Simulation summary

r²SCAN with HSE06 band edges predicts that a H-on-C substitution (HC) in B₄C [Cm, monoclinic] (at (0.57, 0, 0.92), Wyckoff 2a) has a (1+/0) defect level above the top of the valence band of 0.45 eV, a (1+/0) defect level below the bottom of the conduction band of 3.35 eV, a (0/1−) defect level above the top of the valence band of 1.12 eV and a (0/1−) defect level below the bottom of the conduction band of 2.68 eV. r²SCAN gives Sc as a dilute alloying solute in AlTi₄N₃ [P6₃/mmc, hexagonal] (remark: it replaces Ti) a solution enthalpy at the solid solubility limit of 0.13 eV and a volume change of 3.2 Å³ per solute atom. r²SCAN gives CsCl-type SmTl(1 0 0) (outermost layer Tl, subsurface Sm) a vacuum work function of 4.09 eV. r²SCAN gives Li₂CdSiS₄(0 1 0) [Pmn2₁, orthorhombic] (outermost layer Li₂S₂, subsurface S, from the bulk band edges) an electron affinity χ of 2.96 eV.